{"formula": "K₃O₁₀S₂V", "sg": "P2₁, No. 4", "xc": "r2SCAN", "electronic dielectric constant": 2.34, "ionic permittivity": 3.31, "refr. index": 1.53, "birefringence Δn": 0.039, "sub-gap reflectivity R": 0.044, "α_el [Å³ per formula unit]": 19.0}
{"formula": "tri-alpha-PbO2-type O₆Ta₂Zn", "xc": "HSE06", "electronic dielectric constant": 4.66, "refr. index": 2.16, "birefringence Δn": 0.057, "sub-gap reflectivity R": 0.135, "α_el [Å³ per formula unit]": 13.4}
{"formula": "β-B₅LaO₉", "xc": "HSE06", "electronic dielectric constant": 2.89, "refr. index": 1.70, "birefringence Δn": 0.027, "sub-gap reflectivity R": 0.067, "α_el [Å³ per formula unit]": 13.8}
{"formula": "Al₂Se₃ (aluminum selenide)", "sg": "Cc, No. 9", "xc": "HSE06", "electronic dielectric constant": 5.46, "refr. index": 2.34, "birefringence Δn": 0.031, "sub-gap reflectivity R": 0.160, "α_el [Å³ per formula unit]": 17.6}
{"formula": "CuH₂O₆Se₂", "sg": "P2₁/c, No. 14", "xc": "HSE06", "electronic dielectric constant": 3.07, "refr. index": 1.75, "birefringence Δn": 0.164, "sub-gap reflectivity R": 0.075, "α_el [Å³ per formula unit]": 13.5}
{"formula": "Fe(C₄H₄N₈)(SCN)₂·2H₂O", "sg": "P-1, No. 2", "xc": "HSE06", "electronic dielectric constant": 3.48, "refr. index": 1.87, "birefringence Δn": 0.398, "sub-gap reflectivity R": 0.091, "α_el [Å³ per formula unit]": 34.3}
{"formula": "CrZrF₆ (chromium zirconium fluoride)", "sg": "I4/mmm, No. 139", "xc": "HSE06", "electronic dielectric constant": 2.05, "refr. index": 1.43, "birefringence Δn": 0.003, "sub-gap reflectivity R": 0.031, "α_el [Å³ per formula unit]": 8.63}
{"formula": "perovskite CaZrS3", "sg": "Pnma", "xc": "HSE06", "electronic dielectric constant": 7.48, "refr. index": 2.74, "birefringence Δn": 0.097, "sub-gap reflectivity R": 0.216, "α_el [Å³ per formula unit]": 18.2}